[r2SCAN+rVV10 with HSE06 band edges] CaI2(0001)/InGaZnO4(11-20) interface: band offset VBM(CaI2) − VBM(InGaZnO4) = -0.172 eV, band offset CBM(CaI2) − CBM(InGaZnO4) = 1.12 eV
[r2SCAN+rVV10] Ir(001) on MgO(001) (rock salt structure): interfacial distance = 2.42 Å
[r2SCAN+rVV10] ZrGe(110)/Ni3S2(01-12) junction: interface separation energy = 2.71 J/m², minimum distance across the interface d_min = 2.26 Å, contact potential = -0.949 eV
[r2SCAN+rVV10] PbS(111)/La2O2S(0001) junction: interface separation energy = 0.378 J/m², minimum distance across the interface d_min = 3.14 Å, interface dipole potential = 0.0416 eV
[r2SCAN+rVV10] KCl(100)/HfGeO4(001) junction: interface separation energy = 0.281 J/m², minimum distance across the interface d_min = 2.75 Å, interface dipole potential = -1.01 eV
[HSE06 + spin-orbit coupling] AlGaAs (Al fraction 0.25)/In0.125Ga0.875As0.6875Sb0.3125 interface grown on GaAs(001): band offset CBM(In0.125Ga0.875As0.6875Sb0.3125) − CBM(Al0.25Ga0.75As) = -0.212 eV, band offset VBM(Al0.25Ga0.75As) − VBM(In0.125Ga0.875As0.6875Sb0.3125) = -0.667 eV, computed energy gap of Al0.25Ga0.75As = 1.62 eV, computed energy gap of In0.125Ga0.875As0.6875Sb0.3125 = 0.745 eV
[DFT (r2SCAN)] Ta/GaP(001): areal energy density of the interface = -0.668 J/m²
[DFT (r2SCAN)] Hf6CoSb2 (#189): formation energy per atom = -0.51 eV atom⁻¹
[DFT-PBEsol] Be2GeO4 (I-42d): net magnetic moment μ = 0.00 μB per atom
[r2SCAN+rVV10] P4/nmm ZrS(001) on Pnma GeSe(100): minimum distance across the interface d_min = 3.09 Å, interface dipole potential = -0.397 eV
[DFT (r2SCAN)] Ti4Ga2N (#123): formation energy per atom = -0.87 eV atom⁻¹
[HSE06 + spin-orbit coupling] In0.4375Ga0.5625As0.5625P0.4375/In0.375Al0.375Ga0.25P on GaAs(001): band offset CBM(In0.375Al0.375Ga0.25P) − CBM(In0.4375Ga0.5625As0.5625P0.4375) = 0.283 eV, band offset VBM(In0.4375Ga0.5625As0.5625P0.4375) − VBM(In0.375Al0.375Ga0.25P) = 0.543 eV, computed energy gap of In0.4375Ga0.5625As0.5625P0.4375 = 1.28 eV, computed energy gap of In0.375Al0.375Ga0.25P = 2.11 eV